wurtzite AlN (space group #186), Ge–N defect pair (Ge_Al–N_i), charge -1, spin 1/2, about Cs symmetry, nucleus: Al with 4 N at 1.87 to 1.89 Å, 3.21 Å from the atom with the most spin, mean of 2 alike by HSE (remark: this charge is never the stable one) -> quadrupole coupling eQVzz/h of ²⁷Al 1.72 MHz, field-gradient asymmetry η 0.18, net spin on the atom (in its Voronoi cell) 0.010 electrons, net s spin on the atom (in its PAW sphere) 0.001 electrons, net p spin on the atom (in its PAW sphere) 0.002 electrons, net d spin on the atom (in its PAW sphere) 0.002 electrons
initially unpassivated GaAs(110) with oxygen adsorbed to an areal density of 8.9 atoms/nm², surface unit cell of 1.35 nm² by r²SCAN+rVV10 (remark: a rebuilt layer, which a real surface needn't reach; from a provisional projection) -> mean ICOHP of the intact back bonds to As before the modification (surface Ga bonded to 1 O of the added atoms) -4.97 eV, mean ICOHP of the intact back bonds to As after the modification (surface Ga bonded to 1 O of the added atoms) -5.10 eV
C substituting for O, with H added, near the a-Al2O3/a-InGaZn4O7 interface, 1.9 Å from interface 1 on the amorphous InGaZn4O7 side by HSE (remark: one site in one model; the passivant doesn't stay bonded at the defect; this method missed its lab check) -> isotropic C-13 hyperfine coupling of the atom with the most spin (charge state +4) -26.4 MHz
amorphous SiO2 slab bearing 4.1 OH per square nanometer of surface, band of the bend of OH bonded to Si (mixed with the Si-O stretch of OH bonded to Si; the lower in wavenumber of 2 such; one mode per cell) at the reacting site before the step O-SiHCl2* + H2O → O-SiHCl(OH)* + HCl (earlier: SiHCl3 binds at O-H and loses Cl as HCl), 1.5 nm² supercell by r²SCAN+rVV10 (remark: one small patch, and a learned potential made the glass) -> share of the named motion in the band 44 %
θ-Al2O3 (space group C2/m), Ga on Al's site next to N on O's site, charge -1, at a 4-fold site of O, Cs symmetry, atom: the defect's N, with 1 Ga and 3 Al as neighbours by r²SCAN -> on-site force constant (stiffest axis, with all other atoms held) 38.9 eV/Å², on-site force constant (middle axis, with all other atoms held) 22.9 eV/Å², on-site force constant (softest axis, with all other atoms held) 19.6 eV/Å²
CH3CHCHC* → CH3CCHC* + H* on Ir(100) by harmonic transition-state theory on rev-vdW-DF2 (remark: this method missed its lab check on barriers) -> log10 of the forward rate constant in s⁻¹ (200 °C) 7.5, log10 of the forward rate constant in s⁻¹ (300 °C) 8.4, log10 of the forward rate constant in s⁻¹ (400 °C) 9.0, log10 of the backward rate constant in s⁻¹ (300 °C, per site at unit coverages) 5.7
amorphous InGaO_x (In/Ga = 2/1), Ga atom (bonded to 5 O at 1.88 to 2.10 Å), pristine structure from quench run 5 by r²SCAN (remark: such values missed their lab check; a learned potential made the glass) -> quadrupole coupling C_Q of ⁷¹Ga -16.4 MHz, field-gradient asymmetry η 0.63
monoclinic HfO2 (space group P21/c), S on O's site next to Sn on Hf's site, charge -1, spin 1/2, on the O site with 3 Hf at a mean 2.08 Å, about C1 symmetry, nucleus: Hf with 7 O at 2.06 to 2.20 Å, 3.88 Å from the atom with the most spin by HSE (remark: this charge is never the stable one) -> net spin on the atom (in its Voronoi cell) 0.009 electrons, net p spin on the atom (in its PAW sphere) 0.001 electrons, net d spin on the atom (in its PAW sphere) 0.008 electrons
N on C's site with added H near the interface of nitrided SiO2 on the polar faces of 4H-SiC, 4H-SiC (0001) Si-face/SiO2 after nitridation, interface 1, 3.8 Å into the 4H-SiC by r²SCAN (remark: one site in one model; not checked against measurements) -> passivation reaction energy (negative if exothermic) exchanging atoms with H2 molecules (Fermi level at mid-gap of 4H-SiC) 1.65 eV
diamond cubic Si (space group Fd-3m), Bi on Si's site next to S on Si's site, charge 0, spin 1/2, about Cs symmetry, nucleus: Si with 4 Si at 2.35 to 2.37 Å, 3.73 Å from the atom with the most spin, mean of 2 alike by HSE (remark: probably depends on the cell's size) -> net spin on the atom (in its Voronoi cell) 0.015 electrons, net s spin on the atom (in its PAW sphere) 0.002 electrons, net p spin on the atom (in its PAW sphere) 0.002 electrons, net d spin on the atom (in its PAW sphere) 0.001 electrons
β-Si3N4(0001) functionalized with NH2 at 6.0/nm² and NH at 6.0/nm², band of the twist of CH2 bonded to C and N (mixed with the rock of CH3 bonded to C; the lower in wavenumber of 2 such; one mode per cell) at the reacting site before the step N-Hf(NH2)(NEtMe)2* + NH3 → N-Hf(NH2)2(NEtMe)* + HNEtMe (earlier: Hf(NEtMe)4 binds at N-H and loses NEtMe as HNEtMe, then NH3 replaces the grafted group's NEtMe with NH2, releasing HNEtMe), 1.5 nm² supercell by GGA-PBEsol (remark: such values missed their lab check in r2SCAN+rVV10) -> harmonic wavenumber 1233 cm-1
CH3OH on Mo(110) with 5.3 preadsorbed I atoms per nm², 1.12 nm² surface supercell by RPBE//rev-vdW-DF2 (remark: the same calculation in rev-vdW-DF2 missed its lab check on clean surfaces; the layer rearranges into a higher form than its reference, and a lower one may exist) -> adsorption energy (negative if bound) 0.10 eV, change in adsorption energy from the clean surface (positive if weaker) 0.38 eV
4H-SiC, substitutional Cu on the Si site, 4H, hex. Si site, net charge -2, 1 unpaired spin, excl. free-carrier scattering, orientation avg. by HSE06 (partly with r²SCAN force constants) + T-matrix and Boltzmann transport (remark: the same calculation in r2SCAN missed its lab check on dopants that give free carriers; the defect's scattering is probably a little low; leaves out scattering by the defect's spin or reorientation; rough, as it's largely extrapolated to long waves; rough, as its electronic state depends on the k-points) -> lattice thermal conductivity at 300 K (1e21 defects/cm³) 58.0 W/(m K)
amorphous In-Ga oxide (In:Ga = 3:1), O atom (bonded to 2 In and 1 Ga; 2.86 Å from the defect) at an O vacancy (charge 0; the missing O was bonded to 4 In; nearest metals In at 1.7 Å, In at 2.3 Å, In at 2.6 Å, In at 2.7 Å and Ga at 2.9 Å) by LAK on r²SCAN geometries (remark: such values missed their lab check; a learned potential made the glass; it may ionize in a larger cell) -> quadrupole coupling C_Q of ¹⁷O 5.43 MHz
ordered AlSb0.5As0.5 (space group #115), O interstitial, ordered alloy by r²SCAN+rVV10 -> distance from the O atom to its nearest neighbour, Al (charge +1) 1.81 Å, distance from the O atom to its nearest neighbour, Al (charge 0) 1.81 Å, distance from the O atom to its nearest neighbour, Al (charge -1) 1.83 Å, distance from the O atom to its nearest neighbour, Al (charge -2) 1.99 Å
MoO2Cl2 adsorbed on bare tetragonal SrTiO3(001) with TiO2 termination, molecular adsorption, coverage 0.83 nm⁻² by HSE06-D3//r²SCAN+rVV10 (remark: not checked against measurements; the real surface's reconstruction is left out; at best metastable, as a reacted form is lower in r2SCAN+rVV10) -> adsorption energy (negative if bound) -3.09 eV